Computed values

1. a 6-atom Re cluster on bare RuAl(110), unreacted with the surface: PBEsol (remark: the same calculation in r2SCAN+rVV10 missed its lab check) energy difference between heaped or upright and flat-lying structures (former minus latter) 0.32 eV
2. Zn cluster (n = 2) deposited on α-cristobalite SiO2(101) with 4.9 Q³ (single) silanols per nm², unreacted with the surface: PBEsol (remark: the same calculation in r2SCAN+rVV10 missed its lab check; the heaped form may be barely stable, or a saddle) energy difference between heaped or upright and flat-lying structures (former minus latter) 0.10 eV
3. Ta_6 cluster supported on a MoSe2 monolayer, unreacted with the surface: PBEsol (remark: the same calculation in r2SCAN+rVV10 missed its lab check; rests on an intact structure that is metastable against reacting with the surface; the flat form isn't level) energy difference between heaped or upright and flat-lying structures (former minus latter) -3.97 eV
4. Sn_3 cluster supported on a MoTe2 monolayer, unreacted with the surface: PBEsol (remark: the same calculation in r2SCAN+rVV10 missed its lab check) energy difference between heaped or upright and flat-lying structures (former minus latter) 0.20 eV
5. a 5-atom Fe cluster on monolayer 1T-PtSe2, unreacted with the surface: rev-vdW-DF2 (remark: the same calculation in r2SCAN+rVV10 missed its lab check; rests on an intact structure that is metastable against reacting with the surface; the flat form isn't level) energy difference between heaped or upright and flat-lying structures (former minus latter) -0.28 eV
6. Zn 5-atom cluster supported on TiN(111) with a complete NH layer occupying the next layer of N sites, unreacted with the surface: PBEsol (remark: the same calculation in r2SCAN+rVV10 missed its lab check; an idealized termination) energy difference between heaped or upright and flat-lying structures (former minus latter) -1.00 eV
7. tin cluster (n = 6) on a bare GaAs(110) substrate, unreacted with the surface: PBEsol (remark: the same calculation in r2SCAN+rVV10 missed its lab check; the flat form isn't level) energy difference between heaped or upright and flat-lying structures (former minus latter) 0.28 eV
8. 2-atom Al nanocluster on a single-layer 1T-HfS2 nanosheet, unreacted with the surface: PBEsol (remark: the same calculation in r2SCAN+rVV10 missed its lab check) energy difference between heaped or upright and flat-lying structures (former minus latter) 0.81 eV